Calculated properties

ωB97M-V//r²SCAN+rVV10 run on SiH3(NMe2) adsorbed on α-cristobalite SiO2(101) with 4.9 Si-CH3 per nm², coverage 0.61 per nm², intact (remark: not checked against measurements) finished: adsorption energy (negative if bound) = -0.38 eV